Calculated properties

1. BaMg$_{2}$Ge$_{2}$ in I4/mmm, Li$_{\mathrm{Mg}}$, site fraction 1/10: HSE06 density of electronic states g(E) within roughly 0.4 eV on either side of the Fermi level 0.188 states/eV per atom
2. ZrMoGe in Pnma: HSE06 density of electronic states g(E) within roughly 0.4 eV on either side of the Fermi level 0.351 states/eV per atom
3. Rh$_{3}$Sn$_{7}$ in Im-3m: LDA density of electronic states g(E) within roughly 0.4 eV on either side of the Fermi level 0.412 states/eV per atom
4. Hf$_{2}$Fe$_{3}$Sn in P6$_{3}$/mmc, neutral Vac$_{\mathrm{Hf}}$, 36-site supercell: r²SCAN density of electronic states g(E) within roughly 0.4 eV on either side of the Fermi level 0.609 states/eV per atom, spin polarisation in the vicinity of the Fermi level -17.75 %, maximum local spin moment 2.417 μ_B
5. Ru$_{2}$PtNiAl$_{4}$ in R-3m: PBEsol density of electronic states g(E) within roughly 0.4 eV on either side of the Fermi level 0.384 states/eV per atom
6. L12 Ni$_{3}$Al, Li$_{\mathrm{Al}}$, site fraction 1/8: PBEsol density of electronic states g(E) within roughly 0.4 eV on either side of the Fermi level 1.006 states/eV per atom, net spin magnetic moment per cell 6.715 μ_B, maximum local spin moment 0.326 μ_B
7. TaWSe3Te in P3m1, Bi substituting for Ta (next to 3 Se and 3 Te), 1 in 8: r2SCAN+SOC (remark: doubtful: the cells may differ in a second way, such as a distortion that only some of them made, so their differences needn't come from the stated change) density of electronic states g(E) within roughly 0.4 eV on either side of the Fermi level 0.310 states/eV per atom
8. HfCrSi in Pnma, V substituting for Hf, 1 in 8: LDA density of electronic states g(E) within roughly 0.4 eV on either side of the Fermi level 0.771 states/eV per atom
9. YNi$_{3}$Ga$_{2}$ in P6/mmm, Sc$_{\mathrm{Y}}$ (6-fold site), site fraction 1/6: HSE06 density of electronic states g(E) within roughly 0.4 eV on either side of the Fermi level 0.402 states/eV per atom
10. TiNb$_{2}$WC$_{2}$ in Pm, N$_{\mathrm{C}}$ (next to 5 Nb and 1 Ti), site fraction 1/8: r²SCAN density of electronic states g(E) within roughly 0.4 eV on either side of the Fermi level 0.417 states/eV per atom
11. Co$_{5}$Pt$_{7}$ in Cm, Ir$_{\mathrm{Co}}$ (site 4 of 5), site fraction 1/15: HSE06 density of electronic states g(E) within roughly 0.4 eV on either side of the Fermi level 0.386 states/eV per atom, spin polarisation in the vicinity of the Fermi level -11.13 %, net spin magnetic moment per cell 37.14 μ_B, maximum local spin moment 2.435 μ_B
12. Ta$_{4}$Al$_{5}$ in I4/mmm, neutral H$_{\mathrm{i}}$, 27-site supercell: r2SCAN+SOC density of electronic states g(E) within roughly 0.4 eV on either side of the Fermi level 0.372 states/eV per atom
13. A15 V3Ge in Pm-3n, Rh substituting for V, 1 in 24: r2SCAN-L density of electronic states g(E) within roughly 0.4 eV on either side of the Fermi level 1.092 states/eV per atom
14. 3R-LiTiS$_{2}$ in R-3m, Br$_{\mathrm{S}}$, x_Br = 12.5%: LDA density of electronic states g(E) within roughly 0.4 eV on either side of the Fermi level 0.569 states/eV per atom
15. B2 PdCu, Mg$_{\mathrm{Cu}}$, site fraction 1/16: LDA (remark: doubtful) density of electronic states g(E) within roughly 0.4 eV on either side of the Fermi level 0.880 states/eV per atom
16. Mg$_{2}$YCu$_{2}$Ge$_{2}$ in R-3m, As$_{\mathrm{Ge}}$, site fraction 1/14: r²SCAN density of electronic states g(E) within roughly 0.4 eV on either side of the Fermi level 0.202 states/eV per atom
17. DyAgCu$_{4}$ in F-43m, In$_{\mathrm{Ag}}$, site fraction 1/4: r²SCAN (remark: doubtful: the cells may be in different spin or electronic states, so their differences needn't come from the stated change) density of electronic states g(E) within roughly 0.4 eV on either side of the Fermi level 0.767 states/eV per atom, spin polarisation in the vicinity of the Fermi level -43.81 %, net spin magnetic moment per cell 20.25 μ_B, maximum local spin moment 4.805 μ_B
18. TaNb$_{5}$C$_{3}$Se$_{6}$ in Cm: r2SCAN+D3(BJ) density of electronic states g(E) within roughly 0.4 eV on either side of the Fermi level 0.238 states/eV per atom, enthalpy of mixing ΔH$_{mix}$ from the R-3m end members Nb$_{2}$CSe$_{2}$ and Ta$_{2}$CSe$_{2}$ -1.827 meV atom⁻¹
19. BaMoO$_{3}$ in P6$_{3}$/mmc: PBEsol density of electronic states g(E) within roughly 0.4 eV on either side of the Fermi level 0.360 states/eV per atom
20. ZrNb$_{2}$N$_{3}$ in R32, neutral Vac$_{\mathrm{Nb}}$ (site 1 of 2), 48-site supercell: AM05 density of electronic states g(E) within roughly 0.4 eV on either side of the Fermi level 0.363 states/eV per atom
21. VPt3S8 in P-3m1, Nb substituting for Pt (site 1 of 2), 1 in 9: r2SCAN+rVV10 density of electronic states g(E) within roughly 0.4 eV on either side of the Fermi level 0.328 states/eV per atom, maximum local spin moment 1.332 μ_B
22. ordered Zr$_{0.5}$Ti$_{0.5}$N in P4mm, C$_{\mathrm{N}}$ (site 1 of 8), x_C = 6.25%: PBEsol density of electronic states g(E) within roughly 0.4 eV on either side of the Fermi level 0.390 states/eV per atom
23. Ta$_{4}$Ir in I4/m: OFR2 density of electronic states g(E) within roughly 0.4 eV on either side of the Fermi level 0.652 states/eV per atom
24. CrMo$_{3}$Fe$_{2}$ in Amm2: PBEsol density of electronic states g(E) within roughly 0.4 eV on either side of the Fermi level 0.818 states/eV per atom, spin polarisation in the vicinity of the Fermi level -2.72 %, maximum local spin moment 2.228 μ_B
25. V$_{5}$GaB$_{2}$ in I4/mcm: SCAN+rVV10 density of electronic states g(E) within roughly 0.4 eV on either side of the Fermi level 0.569 states/eV per atom
26. NiZn$_{6}$ in Cmcm, Cd$_{\mathrm{Zn}}$ (next to 2 Ni and 7 Zn), site fraction 1/24: r2SCAN-L density of electronic states g(E) within roughly 0.4 eV on either side of the Fermi level 0.266 states/eV per atom
27. RhPd$_{4}$ in R-3m, neutral N$_{\mathrm{i}}$, 35-site supercell: r2SCAN+SOC density of electronic states g(E) within roughly 0.4 eV on either side of the Fermi level 1.544 states/eV per atom
28. Pt$_{2}$Co$_{2}$SiGe in P4mm, Ni$_{\mathrm{Co}}$, x_Ni = 12.5%: PBEsol density of electronic states g(E) within roughly 0.4 eV on either side of the Fermi level 0.818 states/eV per atom, net spin magnetic moment per cell 0.000 μ_B, maximum local spin moment 0.000 μ_B
29. Li$_{5}$CaZn$_{5}$Sn in Cm: rVV10 density of electronic states g(E) within roughly 0.4 eV on either side of the Fermi level 0.362 states/eV per atom
30. Pd$_{3}$Ni$_{7}$ in P-6m2: HSE06 density of electronic states g(E) within roughly 0.4 eV on either side of the Fermi level 0.364 states/eV per atom, spin polarisation in the vicinity of the Fermi level -33.89 %, maximum local spin moment 1.236 μ_B
31. cubic Laves phase YbIr$_{2}$, neutral Vac$_{\mathrm{Yb}}$, 24-site supercell: MGGAC (remark: doubtful: the average over energy may be far from the value at the Fermi level itself, and can even change the other way) density of electronic states g(E) within roughly 0.4 eV on either side of the Fermi level 0.803 states/eV per atom
32. Ag$_{4}$Cu$_{3}$ in R-3m, neutral Vac$_{\mathrm{Ag}}$ (next to 9 Ag and 3 Cu), 28-site supercell: LDA density of electronic states g(E) within roughly 0.4 eV on either side of the Fermi level 0.283 states/eV per atom